At the HSE06 level, triclinic Na2AgPbCl8 (space group P-1) shows a theoretical band gap of 1.6 eV.